Calculated properties

We ran DFT-r2SCAN on a (100) film of NbNiAs (about 9 Å thick, with Sb for the outermost As) and found that its work function is 4.73 eV.
When In2Al5GaSe4S4 [Cm] is calculated with DFT (LDA) (remark: doubtful: it includes the strain energy of another functional's geometry), the energy of formation is -0.73 eV per atom.